According to HSE06 on r2SCAN geometries, an O atom (bonded to 2 In and 1 Ga; to 2 In, 1 Ga and 1 Zn without the defect; 3.91 Å from the defect) at interstitial H (charge +1; as a hydroxyl; nearest metals Ga at 2.3 Å, In at 2.4 Å, Ga at 2.5 Å, Ga at 2.8 Å and In at 3.0 Å) in amorphous In-Ga-Zn oxide (In:Ga:Zn = 2:1:1) (remark: such values missed their lab check; a learned potential made the glass) has a C_Q (e²qQ/h) of ¹⁷O of 5.44 MHz.
At the rev-vdW-DF2//r2SCAN+rVV10 level, a neutral Ga atom on Ge's site in bare germanium (001) wafer surface, 2×1 reconstructed (surface supercell of 1.28 nm²) (remark: r2SCAN+rVV10 missed its lab check; may include the trapping of the dopant's carrier) shows an E_seg(9→1), top layer, negative = favourable of -0.29 eV, an energy of the atom in the second layer relative to the ninth layer of 0.38 eV, an energy of the atom in the third layer between the dimer rows relative to the ninth layer of -0.09 eV, an E_seg, 9th → 3rd layer, under a dimer row (negative if favorable) of 0.00 eV, a segregation energy to the 4th atomic layer from the 9th, between the dimer rows (negative = energetically favored) of -0.04 eV and a segregation energy to the 4th atomic layer from the 9th, under a dimer row (negative = energetically favored) of 0.04 eV.